Computed values

We ran HSE06 ΔSCF on r2SCAN+rVV10 geometries on a C atom (in C12H33HfN4; bonded to 3 H and C; C-C 1.53 Å; one of 3 alike) of reacted Hf(NEtMe)4 (turned into C12H33HfN4 (with H from the slab, on O)) on amorphous SiO2 bearing 4.1 OH groups per square nanometer (adsorbed at a surface density of 0.69 × 10¹⁴ per cm²) (remark: not checked against measurements; one small patch, and a learned potential made the glass; the surface is metastable, as it has a lower form; other products may be lower) and found that its core-level C 1s binding-energy shift (relative to C bonded to 3 H and C in gaseous Hf(NEtMe)4) is -0.60 eV.
We ran RPBE ΔSCF on r2SCAN+rVV10 geometries on a C atom (bonded to 3 H and C) of intact adsorbed BuSH on clean TiN(100) surface (adsorbed at a surface density of 0.86 × 10¹⁴ per cm²) (remark: not checked against measurements; the hole is probably overscreened in this small cell) and found that its core-level C 1s binding-energy shift (relative to C bonded to 3 H and C in gaseous BuSH, after adding the adsorbate-free surface's work function) is -1.82 eV.